| Crystal | Space group | System | Theory | Remark | Result |
|---|---|---|---|---|---|
| B2 AlCo | Pm3̄m, #221 | - | r²SCAN | - | electronic DOS in a window of about ±0.2 eV centered on the Fermi energy 0.360 states/eV per atom; mean magnitude of the group velocity on the Fermi surface 3.275 10⁵ m/s |
| body-centered cubic Pt | - | - | RPBE | - | electronic DOS in a window of about ±0.2 eV centered on the Fermi energy 0.953 states/eV per atom |
| AlGaNSb | P3m1, #156 | - | LDA | - | electronic DOS in a window of about ±0.2 eV centered on the Fermi energy 0.374 states/eV per atom |
| CuO₂Sn | - | atomically thin sheet, +3% uniaxial strain in its plane, at right angles to a shortest lattice vector | GGA-PBE | doubtful | electronic DOS in a window of about ±0.2 eV centered on the Fermi energy 0.313 states/eV per atom |
| SbNi3 | Pmmn | - | GGA-PBE | - | electronic DOS in a window of about ±0.2 eV centered on the Fermi energy 0.717 states/eV per atom |
| γ-N₃Nb₄ | I4/mmm, #139 | at 4 GPa | GGA-PBE | - | electronic DOS in a window of about ±0.2 eV centered on the Fermi energy 0.408 states/eV per atom |
| Mn₃RuSi₄ | R3, #146 | at 4 GPa | GGA-PBE | - | electronic DOS in a window of about ±0.2 eV centered on the Fermi energy 0.623 states/eV per atom; spin polarization near the Fermi level -50.79 %; maximum atom-resolved spin moment 0.964 μ_B |
| S₂SeSn₂Te | P3m1, #156 | +2% biaxial strain in the (0001) plane | PBE+D3(BJ) | - | electronic DOS in a window of about ±0.2 eV centered on the Fermi energy 0.226 states/eV per atom; total energy per atom referenced to zero strain 6.065 meV/atom; average in-plane stress (tensile positive) 1.942 GPa |
| AlCo₆Nb | P4/mmm, #123 | - | LDA | - | electronic DOS in a window of about ±0.2 eV centered on the Fermi energy 1.288 states/eV per atom; spin polarization near the Fermi level -20.01 %; maximum atom-resolved spin moment 0.570 μ_B |
| CoNiGeSi | Pm | - | r²SCAN | - | electronic DOS in a window of about ±0.2 eV centered on the Fermi energy 0.330 states/eV per atom |
| HfNbO₆Sr₂ | P4/mmm, #123 | - | GGA-PBE | - | electronic DOS in a window of about ±0.2 eV centered on the Fermi energy 0.234 states/eV per atom |
| Sc2PtLi | Fm-3m | - | GGA-PBE | - | electronic DOS in a window of about ±0.2 eV centered on the Fermi energy 0.751 states/eV per atom; mean magnitude of the group velocity on the Fermi surface 2.342 10⁵ m/s |
| NbW3C4 | Imm2 | +1.5% biaxial strain in the (100) plane | GGA-PBE | - | electronic DOS in a window of about ±0.2 eV centered on the Fermi energy 0.392 states/eV per atom; total energy per atom referenced to zero strain 11.10 meV/atom; average in-plane stress (tensile positive) 10.91 GPa |
| B₈CrFe | P2/m, #10 | -2.4% biaxial strain in the (001) plane | GGA-PBEsol | doubtful: the average over energy may be far from the value at the Fermi level itself, and can even change the other way | electronic DOS in a window of about ±0.2 eV centered on the Fermi energy 0.246 states/eV per atom |
| MgPtO2 | R-3m | - | GGA-PBE | - | electronic DOS in a window of about ±0.2 eV centered on the Fermi energy 1.239 states/eV per atom; mean magnitude of the group velocity on the Fermi surface 1.686 10⁵ m/s |
| AuGd₂Sn₄ | P4̄m2, #115 | +2.4% uniaxial strain along [100], other dimensions held | GGA-PBEsol | - | electronic DOS in a window of about ±0.2 eV centered on the Fermi energy 0.553 states/eV per atom; spin polarization near the Fermi level -22.37 %; maximum atom-resolved spin moment 6.794 μ_B; total energy per atom referenced to zero strain 4.121 meV/atom; longitudinal stress in uniaxial tension (+) or compression (−) 2.263 GPa |
| MoN₂Ti | P6₃/mmc, #194 | -3% biaxial strain in the (0001) plane | r²SCAN | - | electronic DOS in a window of about ±0.2 eV centered on the Fermi energy 0.558 states/eV per atom; total energy per atom referenced to zero strain 40.67 meV/atom; average in-plane stress (tensile positive) -23.44 GPa |
| LaMgSi | I41md | - | LDA | - | electronic DOS in a window of about ±0.2 eV centered on the Fermi energy 0.832 states/eV per atom |
| Ge₅Pb₃ | Cm, #8 | - | BLYP | - | electronic DOS in a window of about ±0.2 eV centered on the Fermi energy 0.386 states/eV per atom |
| AlHf | P6̄m2, #187 | on the lattice of TiAl | r²SCAN | - | electronic DOS in a window of about ±0.2 eV centered on the Fermi energy 0.938 states/eV per atom; mean magnitude of the group velocity on the Fermi surface 4.219 10⁵ m/s |
| PtReSe4 | P3m1 | at 4.5 GPa | LDA | - | electronic DOS in a window of about ±0.2 eV centered on the Fermi energy 0.643 states/eV per atom; spin polarization near the Fermi level 59.12 %; maximum atom-resolved spin moment 0.701 μ_B |
| NiTi₆Zn | Pm3̄, #200 | - | GGA-PBE | - | electronic DOS in a window of about ±0.2 eV centered on the Fermi energy 1.353 states/eV per atom |
| CoTi | P4/nmm, #129 | - | optB88-vdW | - | electronic DOS in a window of about ±0.2 eV centered on the Fermi energy 1.147 states/eV per atom; mean magnitude of the group velocity on the Fermi surface 2.698 10⁵ m/s |
| HfP₄W₂Zr | Pmm2, #25 | - | SCAN | doubtful | electronic DOS in a window of about ±0.2 eV centered on the Fermi energy 0.128 states/eV per atom |